Simulation summary

| Formula | Space group | Case | Functional | Remark | Result |
|---|---|---|---|---|---|
| germanium (Ge) | #227 | substitutional V solute on the Ge site at a coherent (111) twin boundary, defect charge +1, its bulk site taken as zero | PBEsol on rescaled r2SCAN geometries (VASP) | not checked against measurements; the charge may not stay on the guest | E_seg (hexagonal stacking, 1.2 Å from the fault midplane) 0.013 eV; segregation energy in a cubic-stacked layer 2.1 Å from the fault centre -0.017 eV |
| NbRh | #10 | - | DFT-r2SCAN | not checked against measurements; the lattice has imaginary phonons at 295 K in one or more functionals | ballistic conductance per unit area across the (111) plane 1.03 ×10¹⁵ S/m²; direction-averaged specific Sharvin conductance 0.965 ×10¹⁵ S/m² |
| amorphous SiO2 with 4.1 OH per nm² | - | reaction O-H* + CoCp2 → O-Co(C5H5)* + CpH (CoCp2 = bis(cyclopentadienyl)cobalt) at a full inhibitor layer of acetic acid (bound by AcOH + OH* → C2H3O2* + H2O; 3.4 per nm²), less one molecule per cell,, 1.45 nm² cell | rev-vdW-DF2//r2SCAN+rVV10 | not checked against measurements; its electronic state is in doubt; one patch of a glass that a learned potential made; the slab has a lower form | ΔEr for non-interacting reactants going to non-interacting products 1.19 eV |
| amorphous In-Ga oxide (In:Ga = 3:1) | - | O atom (bonded to 2 In and 1 Ga; 3.46 Å from the defect) at an O vacancy (charge 0; the missing O was bonded to 1 In and 2 Ga; nearest metals Ga at 1.6 Å, Ga at 1.9 Å, In at 2.0 Å, Ga at 3.2 Å and In at 3.2 Å) | HSE06 on r2SCAN geometries | such values missed their lab check; a learned potential made the glass | ¹⁷O QCC (C_Q) 5.03 MHz |
| elementary step CHC* + O* → C2* + OH* on W(110) | - | - | r2SCAN+rVV10//rev-vdW-DF2 | not checked against measurements | reaction energy at infinite separation of the adsorbed species 1.13 eV |
| clean Mo(110) | - | C atom (bonded to 3 H and C; one of 4 alike) of intact adsorbed SiH3(NiPr2), areal coverage of 0.89 per square nanometer | PBEsol ΔSCF on r2SCAN+rVV10 geometries | not checked against measurements; at best metastable, as a reacted form is lower | C 1s XPS chemical shift vs. C bonded to 3 H and C in SiH₃(NiPr₂) vapor with the adsorbate-free substrate's work function added -0.69 eV |
| low-density a-InGaZnO₄ (ρ = 5.24 g/cm³) | - | O atom (bonded to 2 Ga and 1 Zn at 1.84 to 1.99 Å), defect-free quenched configuration #2 | r2SCAN with semicore states | such values missed their lab check; a learned potential made the glass | ¹⁷O QCC (C_Q) 5.53 MHz |
| a-In–Ga–Zn–O with cation ratio In:Ga:Zn = 1:2:1 | - | H atom (neighbours In at 1.86 Å (which has 4 O), Zn at 1.87 Å (3 O), Ga at 2.19 Å (3 O); nearest O at 2.68 and 2.73 Å) at an O vacancy holding one H (charge 0; as H on metal; the missing O was bonded to 2 In and 1 Ga; nearest metals Zn at 1.7 Å, Ga at 1.9 Å, In at 2.4 Å, In at 2.5 Å and In at 3.8 Å) | HSE06 on r2SCAN geometries | a learned potential made the glass; it may ionize in a larger cell; this form is never the stable one in HSE06 | s-orbital spin population in the atom's PAW sphere 0.009 electrons |
| dissociative ionization of gas-phase SbCl₂Br by electron impact to give SbClBr⁺ + Cl + 2e⁻ | - | - | r2SCAN-D4//ωB97X-D3(BJ) | not checked against measurements | thermochemical threshold at 0 K 11.56 eV |
| clean (100) surface of TiN | - | reaction InCp → C5H4In* + H* (by C-H scission, on the surface's metal atoms; InCp = (cyclopentadienyl)indium), supercell area of 1.16 nm² | optB88-vdW//r2SCAN+rVV10 | not checked against measurements; its electronic state is in doubt | reaction energy before product desorption, relative to the separated reactants 0.13 eV |
| regular Si-Si bond with added H and NH2 near the interface of SiO2 on Si(001) (model 2) | - | d_int = 1.9 Å (in Si, from interface #1) | DFT-r2SCAN | one site in one model; a lower structure may be missing; not checked against measurements | passivation reaction energy (negative if exothermic) exchanging atoms with H2 molecules and N2 molecules (Fermi level at mid-gap of Si) -0.98 eV; passivation reaction energy (negative if exothermic) from NH3 (Fermi level at mid-gap of Si) 0.01 eV |
| SiO2 on the polar faces of GaN | - | mean line of the regular Ga atoms inside the GaN in a stack | PBEsol ΔSCF on HSE06 geometries | one small model of the interface | solid-minus-gas difference in gallium 2p binding energy, taken from the top of the GaN valence band for the solid and from the vacuum level for GaCl₃ gas -10.16 eV |
| a regular O atom near the interface of amorphous Al2O3 on bixbyite In2O3(001) | - | 5.1 Å into the amorphous Al2O3 from interface 2, total charge +1, reaction: O-H → H on another O, sought towards the channel's middle | HSE06 + transition-state theory with a kT/h prefactor | one path at one site in one model; not checked against measurements | zero-point-corrected log10 of the reverse reaction rate in s⁻¹ at 125 °C 9.9; zero-point-corrected log10 of the reverse reaction rate in s⁻¹ at 400 °C 11.4 |
| a-In–Ga–Zn–O with cation ratio In:Ga:Zn = 4:2:3 | - | O atom (bonded to 2 In and 1 Ga; 3.74 Å from the defect) at an O vacancy holding one H (charge +1; as H on metal; the missing O was bonded to 3 In and 1 Zn; nearest metals In at 2.1 Å, In at 2.3 Å, Zn at 2.4 Å, In at 2.7 Å and Zn at 3.1 Å) | DFT-r2SCAN | not checked against measurements; a learned potential made the glass; without the cell's charged background, about 0.2 eV higher per unit of positive charge; with the core hole its sign may differ | O 1s XPS binding energy shift (initial-state approximation) referenced to the mean of all O sites in the defect-free film 0.34 eV; initial-state O 1s core-level binding energy shift relative to the same atom in the defect-free structure 0.06 eV |
| Mo(NH₃)Cl₃ adsorbate on the mixed molybdenum/nitrogen termination of beta-Mo₂N(001) | - | - | optB88-vdW//rev-vdW-DF2 | the same calculation in rev-vdW-DF2 missed its lab check; some starts fell apart, so it may be short-lived | formation energy relative to Mo(s), HCl(g), NH₃(g) and H₂(g) -5.91 eV |
| monoclinic (P21/c) HfO2 with Ti on 6.25% of the cation sites | - | stress-free, one quasi-random Hf30Ti2O64 cell | r2SCAN+rVV10 | - | cell angle beta 99.3 degrees; cell volume normalised by the number of cation sites 33.95 Å3 |